DFT results

At the PBE+D4 level, MgZn$_2$Se$_3$ (#119) shows an energy of formation of -0.86 eV per atom.
At the PET-MAD-S 1.6 (machine-learned potential) level, MgZn$_3$Te$_4$ (#121) shows an energy of formation of -0.71 eV per atom.
According to r2SCAN, NbTa$_2$CN$_2$ (#187) has an energy of formation of -1.02 eV per atom.
According to PBE, ZrTiC (#160) has an energy of formation of -0.65 eV per atom.